Calculated properties

a collision-limit estimate on r²SCAN-D4//PBE0-D3(BJ) run on the gas-phase reaction Ru(acnac)2 → Ru(acnac) + acnac, acnac: 4-methylamino-3-penten-2-onato (remark: not checked against measurements) finished: log10 of an upper bound on the high-pressure rate constant in s⁻¹ at 200 °C = -26.4, log10 of an upper bound on the high-pressure rate constant in s⁻¹ at 300 °C = -18.0, log10 of an upper bound on the high-pressure rate constant in s⁻¹ at 400 °C = -12.1
a collision-limit estimate on ωB97M-V//PBE0-D3(BJ) run on gas-phase reaction ScCl2I → ScCl2 + I (remark: not checked against measurements; unsure, as CCSD(T) disagrees) finished: log10 of an upper bound on the high-pressure rate constant in s⁻¹ at 200 °C = -20.1, log10 of an upper bound on the high-pressure rate constant in s⁻¹ at 300 °C = -13.8, log10 of an upper bound on the high-pressure rate constant in s⁻¹ at 400 °C = -9.3
a collision-limit estimate on CCSD(T)//PBE0-D3(BJ) run on gas-phase reaction GaBr3 → GaBr2 + Br (remark: not checked against measurements) finished: log10 of an upper bound on the high-pressure rate constant in s⁻¹ at 200 °C = -20.7, log10 of an upper bound on the high-pressure rate constant in s⁻¹ at 300 °C = -14.1, log10 of an upper bound on the high-pressure rate constant in s⁻¹ at 400 °C = -9.4
a collision-limit estimate on CCSD(T)//PBE0-D3(BJ) run on the gas-phase reaction ScCp2(NEt2) → ScCp2 + NEt2 (remark: not checked against measurements) finished: log10 of an upper bound on the high-pressure rate constant in s⁻¹ at 200 °C = -15.3, log10 of an upper bound on the high-pressure rate constant in s⁻¹ at 300 °C = -9.0, log10 of an upper bound on the high-pressure rate constant in s⁻¹ at 400 °C = -4.6